First-principles data

Crystal; Space group; Method; Result
niobium tungsten selenide Nb₄WSe₁₀; No. 160; GFN1-xTB (tight binding); calculated band-gap energy 0.0 eV
Hf3TaSiGe; Aem2; PBEsol; cell volume per atom 18 A^3/atom